At the r2SCAN+D3(BJ) level, As substituting for Se (site 3 of 4) in monoclinic Hf$_{2}$ZrSnSe$_{8}$ [No. 10] (1 out of 16) shows a substitution energy of 1.85 eV. At the rev-vdW-DF2 level, Ta2V3Sn [P63/mmc] shows a N(E) within ~0.4 eV of E$_{F}$ of 1.130 states/eV per atom. At the HISS level, Pd substituting for Ni in Sc5Ni2Sn [Fmmm] (1 in 8) (remark: doubtful: it relaxed to a cell whose proportions differ from the given one's by over 8%) shows a N(E) within ~0.4 eV of E$_{F}$ of 0.606 states/eV per atom. At the hybrid DFT (HSE06) level, Cr substituting for Si (site 3 of 3) in 6H-carborundum (1 out of 24) (remark: doubtful: it includes the strain energy of another functional's geometry) shows a substitution energy of 2.85 eV. At the hybrid DFT (HSE06) level, tetragonal Ta$_{5}$VMo$_{4}$ [No. 123] shows a calculated E$_{gap}$ of 0.00 eV. At the HISS level, Hg substituting for Ga in monoclinic YPd$_{8}$Ga$_{4}$ [No. 12] (1 out of 8) shows a N(E) within ~0.4 eV of E$_{F}$ of 0.301 states/eV per atom. At the EV93 level, hexagonal Mn$_{5}$Ni [No. 189] shows a N(E) within ~0.4 eV of E$_{F}$ of 1.277 states/eV per atom. At the DFT-PBEsol level, triclinic NiBiAsO$_{5}$ [No. 2] shows a largest local magnetic moment (spin contribution) of 1.570 μB. At the rVV10 level, orthorhombic WCl$_{3}$Br [No. 71] shows an E$_{f}$ of -0.99 eV per atom. At the hybrid DFT (HSE06) level, a neutral C vacancy defect (site 2 of 6) in monoclinic TiSi$_{2}$C$_{3}$ [No. 8] (48-site supercell, all Δμ = 0 relative to the elemental phases) shows an energy of formation of 2.84 eV. According to r2SCAN+rVV10, a neutral N vacancy defect in trigonal Li$_{14}$P$_{2}$N$_{6}$O$_{3}$ [No. 147] (calculated in a cell of 25 atoms) has a total spin moment per cell of 1 μB and a largest local magnetic moment (spin contribution) of 0.066 μB. At the DFT (r2SCAN) level, a neutral Se vacancy (site 5 of 8) in Pb4Cd3SnSe8 [Pm] (32-atom cell, from the pure elements) shows an energy of formation of 2.08 eV. At the PET-OMat-S (machine-learned potential) level, orthorhombic ordered Sc$_{2}$AgZn$_{0.25}$Cd$_{0.75}$ [No. 42] shows a transverse sound velocity v$_{t}$ of the polycrystalline aggregate of 2.288 km/s and an elastic-constant Debye temperature T$_{D}$ of 276.8 K. At the rVV10 level, a two-dimensional (2D) nanosheet of monoclinic CoSeBr [No. 12] (4-layer-thick film) shows a cleavage energy E$_{cl}$ of 0.41 J m-2. At the HSEsol level, A15 Ti3Ir [Pm-3n] shows a N(E) within ~0.4 eV of E$_{F}$ of 0.871 states/eV per atom. At the DFT-PBEsol level, the tetragonal AgCu$_{3}$(100) surface [No. 129] (4.1-Å-thick slab) shows a surface energy σ of 1.63 J m-2. At the hybrid DFT (HSE06) level, the orthorhombic NbPt(100) surface [No. 51] (9.2-Å-thick slab) shows a N(E) within ~0.2 eV of E$_{F}$ of 0.786 states/eV per atom. According to WC, A15 Nb3Pt [Pm-3n] has a N(E) within ~0.4 eV of E$_{F}$ of 1.112 states/eV per atom. According to DFT (r2SCAN), the orthorhombic Y$_{3}$Pt$_{2}$PdIn$_{2}$Sn(010) surface [No. 38] (13.3-Å-thick slab) (remark: doubtful) has a N(E) within ~0.2 eV of E$_{F}$ of 0.577 states/eV per atom. According to DFT-PBEsol, the tetragonal La$_{2}$Au$_{2}$Al(101) surface [No. 127] (10.8-Å-thick slab) has a surface energy σ of 1.07 J m-2. At the hybrid DFT (HSE06) level, the tetragonal CsK$_{2}$AsO$_{4}$(100) surface [No. 121] (12.7-Å-thick slab) shows a calculated E$_{gap}$ of 4.44 eV. According to HSE12s, S substituting for Se (3-fold site) in tetragonal Mo$_{4}$GaSe$_{8}$ [No. 119] (1 out of 16) has a total spin moment per cell of 2 μB and a largest local magnetic moment (spin contribution) of 0.273 μB. At the hybrid DFT (HSE06) level, Ni substituting for Zn in tetragonal SrCa$_{2}$Zn$_{2}$ [No. 139] (Ni doping level: 10%) shows a N(E) within ~0.4 eV of E$_{F}$ of 0.713 states/eV per atom. At the r2SCAN+D3(BJ)+SOC level, the monoclinic PdGeBi(100) surface [No. 12] (17.5-Å-thick slab) shows a N(E) within ~0.2 eV of E$_{F}$ of 0.362 states/eV per atom.